transition-state theory on HSE06-D3(BJ)//r2SCAN+rVV10 run on H-terminated Si(001)-(2×1) under −3.0% biaxial strain, reaction H* + H* → H2(g) (recombinative desorption) at neighbouring atoms of two dimers in one row (Si-H and Si-H), surface cell area 2.22 nm² (remark: r2SCAN+rVV10 missed its lab check on barriers) finished: log10(k/s⁻¹) at 400 °C = -2.7, log10(k/s⁻¹) at 600 °C = 1.2, log10(k/s⁻¹) at 800 °C = 3.7, log10(k/s⁻¹) at 1000 °C = 5.4